| Compound | System | Theory | Remark | Result |
|---|---|---|---|---|
| a shorted capacitor of polar (Pca21) HfO2 (001) between Ti-ended TiN(111) electrodes | 8 cation planes thick, rock-salt TiN strained to fit the film, abrupt single-domain model, polarization counted from cubic fluorite, with 1 O added for each outermost cation at its top interface, at the top electrode | spin-polarized r2SCAN+rVV10 on geometries relaxed without spin | the same calculation in r2SCAN+rVV10 missed its lab check; includes any change in the interface's bonding | switching-induced shift of the electron injection barrier (P away from minus toward the electrode) 0.73 eV |
| short-circuited TaN(111)/Hf0.5Zr0.5O2(001)/TaN(111) capacitor with a polar Pca2_1 film and Ta-terminated electrodes | tFE = 10 cation layers, ordered cations, B1-TaN strained to the FE lattice, abrupt monodomain model, P vs. cubic fluorite | r2SCAN+rVV10 | this method missed its lab check; an electrode reconstructed; includes any change in the interface's bonding | switching-induced shift of the electron injection barrier (P away from minus toward the electrode) -0.79 eV; λ_eff of the electrode/film interface -0.057 Å |
| zero-bias MIM junction of FE Hf0.5Zr0.5O2(001) (Pca2_1) with W(110) on both sides | 8 cation planes thick, ordered alloy, bcc W strained to fit the film, abrupt single-domain model, polarization counted from cubic fluorite, with Hf in place of all the outermost cations at its top interface, at the top electrode | RPBE on r2SCAN+rVV10 geometries | the same calculation in r2SCAN+rVV10 missed its lab check; includes any change in the interface's bonding | switching-induced shift of the electron injection barrier (P away from minus toward the electrode) -0.46 eV |
| polar orthorhombic Hf0.5Zr0.5O2(111) thin film (space group Pca2_1) with iridium (111) top and bottom electrodes shorted together | 6 cation planes thick, ordered alloy, fcc Ir strained to fit the film, abrupt single-domain model, polarization counted from cubic fluorite, with 1/2 O removed and 1/2 N added for each outermost cation at its top interface, at the top electrode | LDA on r2SCAN+rVV10 geometries | the same calculation in r2SCAN+rVV10 missed its lab check; includes any change in the interface's bonding | switching-induced shift of the electron injection barrier (P away from minus toward the electrode) 0.22 eV |
| w-Al0.67Sc0.33N(0001) capacitor (Pt(111) electrodes, shorted, V = 0) | 8 cation planes thick, ordered alloy with zigzag chains of the rarer cation, fcc Pt strained to fit the film, abrupt single-domain model, with Al in place of the metal of the electrode's first plane at its top interface, at the top electrode | TASK on r2SCAN+rVV10 geometries | the same calculation in r2SCAN+rVV10 missed its lab check; an electrode reconstructed; includes any change in the interface's bonding | switching-induced shift of the electron injection barrier (P away from minus toward the electrode) 0.88 eV |
| short-circuited TiB2(0001)/Ga0.67Sc0.33N(0001)/TiB2(0001) capacitor with a wurtzite film and Ti-terminated electrodes | 8 cation layers, ordered alloy with the minority cation in zigzag chains, AlB2-structure TiB2 electrodes strained to the film's in-plane lattice, single domain | r2SCAN+rVV10 | this method missed its lab check; the electrode is strained by up to 5.3%; an interface reacted; rough, as the potential in the film isn't linear; includes any change in the interface's bonding | switching-induced shift of the electron injection barrier (P away from minus toward the electrode) -0.36 eV; λ_eff of the electrode/film interface -0.013 Å |
| short-circuited capacitor of tetragonal P4mm PbZr0.5Ti0.5O3(001) with Rh-terminated RhAl(001) electrodes | 16 cation planes thick, ending in (Zr,Ti)O2 below and PbO above, ordered alloy, CsCl-type RhAl strained to fit the film, abrupt single-domain model, at the top electrode | PBEsol on r2SCAN+rVV10 geometries | the same calculation in r2SCAN+rVV10 missed its lab check; the electrode is strained by up to 5.2%; a band edge is near the Fermi level in r2SCAN+rVV10, so carriers may spill into the film; includes any change in the interface's bonding | switching-induced shift of the electron injection barrier (P away from minus toward the electrode) 0.53 eV |
| zero-bias MIM junction of FE Hf0.5Zr0.5O2(001) (Pca2_1) with Mo(110) on both sides | 8 cation planes thick, ordered alloy, bcc Mo strained to fit the film, abrupt single-domain model, polarization counted from cubic fluorite, with 1 O removed for each outermost cation at its top interface, at the bottom electrode | LDA on r2SCAN+rVV10 geometries | the same calculation in r2SCAN+rVV10 missed its lab check; includes any change in the interface's bonding | switching-induced shift of the electron injection barrier (P away from minus toward the electrode) -0.21 eV |
| short-circuited ZrN(111)/ZrO2(001)/ZrN(111) capacitor with a polar Pca2_1 film and Zr-terminated electrodes | single-domain slab with 8 cation planes, rock-salt-structured ZrN strained to match it, abrupt contacts, P = 0 for cubic fluorite | spin-polarized r2SCAN+rVV10 on geometries relaxed without spin | the same calculation in r2SCAN+rVV10 missed its lab check; the electrode is strained by up to 6.2%; a band edge is near the Fermi level in r2SCAN+rVV10, so carriers may spill into the film; electrons in the film probably pin an interface's barrier; includes any change in the interface's bonding | switching-induced shift of the electron injection barrier (P away from minus toward the electrode) 0.59 eV |
| a shorted capacitor of polar (Pca21) ZrO2 (001) between N-ended TiN(111) electrodes | 8 cation planes thick, rock-salt TiN strained to fit the film, abrupt single-domain model, polarization counted from cubic fluorite | LDA on r2SCAN+rVV10 geometries | the same calculation in r2SCAN+rVV10 missed its lab check; an electrode reconstructed; includes any change in the interface's bonding | switching-induced shift of the electron injection barrier (P away from minus toward the electrode) -1.53 eV |
| zero-bias MIM junction of FE HfO2(001) (Pca2_1) with Mo(110) on both sides | 8 cation planes thick, bcc Mo strained to fit the film, abrupt single-domain model, polarization counted from cubic fluorite, with 1/2 H added for each outermost cation at its top interface, at the top electrode | PBEsol on r2SCAN+rVV10 geometries | the same calculation in r2SCAN+rVV10 missed its lab check; includes any change in the interface's bonding | switching-induced shift of the electron injection barrier (P away from minus toward the electrode) -0.42 eV |
| short-circuited Cu(001)/PbZr0.5Ti0.5O3(001)/Cu(001) capacitor with a tetragonal P4mm film | 16 cation planes thick, ending in (Zr,Ti)O2 below and PbO above, ordered alloy, fcc Cu strained to fit the film, single domain, at the bottom electrode | LDA on r2SCAN+rVV10 geometries | the same calculation in r2SCAN+rVV10 missed its lab check; an interface reacted; a band edge may be pinned at the Fermi level; includes any change in the interface's bonding | switching-induced shift of the electron injection barrier (P away from minus toward the electrode) 1.03 eV |
| wurtzite-phase Al0.67Sc0.33N (0001) layer between two grounded Ti-terminated TiN (111) contacts | 8 cation planes thick, ordered alloy with zigzag chains of the rarer cation, rock-salt TiN strained to fit the film, single domain, with Ga in place of all the outermost cations at its top interface, at the bottom electrode | PBEsol on r2SCAN+rVV10 geometries | the same calculation in r2SCAN+rVV10 missed its lab check; the electrode is strained by up to 5.6%; an interface reacted; carriers spilled into the film in r2SCAN+rVV10, so barriers and fields reflect a pinned band edge, not the interface; includes any change in the interface's bonding | switching-induced shift of the electron injection barrier (P away from minus toward the electrode) -1.28 eV |
| shorted capacitor of polar (Pca21) Hf0.5Zr0.5O2 (001) on Ti-ended TiN(111) and under Au(111) | 8 cation planes thick, ordered alloy, rock-salt TiN and fcc Au strained to fit the film, abrupt single-domain model, polarization counted from cubic fluorite, at the top electrode | r2SCAN+rVV10 | this method missed its lab check; an electrode reconstructed; includes any change in the interface's bonding | switching-induced shift of the electron injection barrier (P away from minus toward the electrode) -1.13 eV; λ_eff of the electrode/film interface -0.091 Å |
| ferroelectric orthorhombic (Pca2_1) Hf0.5Zr0.5O2(001) sandwiched between RuAl(110) electrodes under short-circuit conditions | 8 cation planes thick, ordered alloy, CsCl-type RuAl strained to fit the film, abrupt single-domain model, polarization counted from cubic fluorite, with 1/2 O removed for each outermost cation at its top interface, at the top electrode | RPBE on r2SCAN+rVV10 geometries | the same calculation in r2SCAN+rVV10 missed its lab check; includes any change in the interface's bonding | switching-induced shift of the electron injection barrier (P away from minus toward the electrode) -0.22 eV |
| a shorted capacitor of polar (Pca21) Hf0.5Zr0.5O2 (001) between TiC(110) electrodes | 8 cation planes thick, ordered alloy, rock-salt TiC strained to fit the film, single domain, polarization counted from cubic fluorite | r2SCAN+rVV10 | this method missed its lab check; an electrode reconstructed; an interface reacted; includes any change in the interface's bonding | switching-induced shift of the electron injection barrier (P away from minus toward the electrode) 0.53 eV; λ_eff of the electrode/film interface 0.050 Å |
| a shorted capacitor of polar (Pca21) Hf0.5Zr0.5O2 (111) between Ru(0001) electrodes | 6 cation planes thick, ordered alloy, hcp Ru strained to fit the film, abrupt single-domain model, polarization counted from cubic fluorite, with Sn in place of all the outermost cations at its top interface, at the bottom electrode | PBEsol on r2SCAN+rVV10 geometries | the same calculation in r2SCAN+rVV10 missed its lab check; includes any change in the interface's bonding | switching-induced shift of the electron injection barrier (P away from minus toward the electrode) -0.24 eV |
| w-Zn0.67Mg0.33O(0001) capacitor (Mo(110) electrodes, shorted, V = 0) | 8 layers of cations, ordered alloy, minority-cation zigzag chains, bcc Mo electrode at the film's in-plane lattice constant, monodomain | PBEsol with a finer k-mesh on r2SCAN+rVV10 geometries | the same calculation in r2SCAN+rVV10 missed its lab check; the electrode is strained by up to 5.3%; an interface reacted; carriers spilled into the film in r2SCAN+rVV10, so barriers and fields reflect a pinned band edge, not the interface; includes any change in the interface's bonding | switching-induced shift of the electron injection barrier (P away from minus toward the electrode) -0.53 eV |
| short-circuited RhAl(110)/wurtzite ZnO(0001)/RhAl(110) capacitor | 8-cation-layer film, RhAl electrodes (CsCl structure) strained to the film's lattice, monodomain, sharp interfaces | PBEsol with a finer k-mesh on r2SCAN+rVV10 geometries | the same calculation in r2SCAN+rVV10 missed its lab check; the electrode is strained by up to 6.0%; carriers spilled into the film in r2SCAN+rVV10, so barriers and fields reflect a pinned band edge, not the interface; includes any change in the interface's bonding | switching-induced shift of the electron injection barrier (P away from minus toward the electrode) -1.00 eV |